Task: estimate the r2SCAN+U result for RaMn2O(PO4)2 [C2, no. 5].
Answer: size of the spin moment per manganese atom with spin-orbit interaction included 3.29 μB and total spin moment (SOC included) 8.00 μB per formula unit

Q: What does DFT-r2SCAN give for Sc2FeSnC [P4/mmm, no. 123]?
A: The size of the spin moment per iron atom with spin-orbit interaction included is 2.48 μB.

Task: estimate the DFT-r2SCAN result for ScNiRhPt [Pmmm, no. 47].
Answer: size of the spin moment per nickel atom with spin-orbit interaction included 0.76 μB, size of the spin moment per rhodium atom with spin-orbit interaction included 0.34 μB, size of the spin moment per platinum atom with spin-orbit interaction included 0.15 μB and total spin moment (SOC included) 1.05 μB per formula unit

Q: What does DFT-r2SCAN give for WMnFeGa [F-43m, no. 216]?
A: The size of the spin moment per manganese atom with spin-orbit interaction included is 2.53 μB and the size of the spin moment per iron atom with spin-orbit interaction included is 2.40 μB.

Task: estimate the DFT-r2SCAN result for V6NiAu [Pm-3, no. 200].
Answer: size of the spin moment per vanadium atom with spin-orbit interaction included 0.77 μB

Task: estimate the DFT-r2SCAN result for K4IrO6 [R-3c].
Answer: size of the spin moment per iridium atom with spin-orbit interaction included 0.28 μB, size of the spin moment per oxygen atom with spin-orbit interaction included 0.20 μB and total spin moment (SOC included) 0.89 μB per formula unit

Task: estimate the r2SCAN+U result for Co3Mn3Sb2O16 [P1].
Answer: size of the spin moment per manganese atom with spin-orbit interaction included 2.62 μB

Task: estimate the DFT-r2SCAN result for WFeB3 [Cmcm, no. 63].
Answer: size of the spin moment per iron atom with spin-orbit interaction included 1.67 μB